Calculations on the reaction IrCl(CO)3* → IrCl(CO)2* + CO* on Si-terminated IrSi(011) (axes b < a < c) precovered with 10.2 H per nm² (1.57 nm² surface supercell) with harmonic transition-state theory on RPBE//rev-vdW-DF2 (remark: the layer rearranges into a higher form than its reference, and a lower one may exist; may be too fast, as any rise to the separated fragments isn't counted) yield a log10 of the forward rate constant in s⁻¹ at 200 °C of 12.6, a log10 of the forward rate constant in s⁻¹ at 300 °C of 12.6, a log10 of the forward rate constant in s⁻¹ at 400 °C of 12.6 and a log10 of the reactive sticking probability at 300 °C, assuming no blocking by the layer of -1.8.
Calculations on the reaction SiHOC(CH3)(CHC(CH3)(O))* → acac* + SiH* on Ru(10-11) (acac: acetylacetonate) with harmonic transition-state theory on rev-vdW-DF2 (remark: this method missed its lab check on barriers) yield a log10 of the forward rate constant in s⁻¹ at 200 °C of 7.7, a log10 of the forward rate constant in s⁻¹ at 300 °C of 8.6 and a log10 of the forward rate constant in s⁻¹ at 400 °C of 9.1.
Calculations on the reaction Ir(MeCp)(cod)* → Ir(cod)* + (MeCp)* on Ir(211) precovered with 7.7 O per nm² (1.82 nm² cell, cod: 1,5-cyclooctadiene) with harmonic transition-state theory on rev-vdW-DF2 (remark: this method missed its lab check on clean surfaces' barriers; an adsorbed state may be short-lived; may be too fast, as any rise to the separated fragments isn't counted) yield a log10 of the forward rate constant in s⁻¹ at 200 °C of 7.9, a log10 of the forward rate constant in s⁻¹ at 300 °C of 8.4 and a log10 of the forward rate constant in s⁻¹ at 400 °C of 8.7.
Calculations on the reaction Al(N(CH3)2)2(dmap)* → Al(N(CH3)2)2* + dmap* on Al-terminated Ni2Al3(10-11) (dmap: 1-dimethylamino-2-propoxide) with harmonic transition-state theory on RPBE//rev-vdW-DF2 (remark: the barrier may be too low, as DFT didn't follow the whole path) yield a log10 of the forward rate constant in s⁻¹ at 200 °C of 8.7, a log10 of the forward rate constant in s⁻¹ at 300 °C of 9.5, a log10 of the forward rate constant in s⁻¹ at 400 °C of 10.1, a log10 of the reverse rate constant in s⁻¹ at 300 °C, per site at unit coverages of 8.0 and a log10 of the fraction of gas-phase collisions with the surface that lead to reaction at 300 °C of -2.2.